According to harmonic transition-state theory on RPBE//rev-vdW-DF2, RuCl(CO)₂* dissociation to Ru(CO)₂* + Cl* at the (0001) surface of ruthenium (remark: a ligand is bound by another atom than usual) has a log10 of the backward rate constant in s⁻¹ (300 °C, per site at unit coverages) of 11.4.